Simulation summary

[r2SCAN] BaInGa2Sn [Imm2]: real dielectric function ε1(633 nm) = 1.5, imaginary dielectric function ε2(633 nm) = 28
[r2SCAN] Nb7O13 [No. 2]: nearest-neighbour Nb–O distance = 1.86 angstrom
[r2SCAN] Ba3Pd2Sn3 [Cmcm]: Sn 5p orbital occupancy per atom = 3.3, occupied Sn 5p band centre relative to EF = -1.89 eV
[r2SCAN] PtZn2 [Cmcm]: D(EF) = 0.22 per eV per atom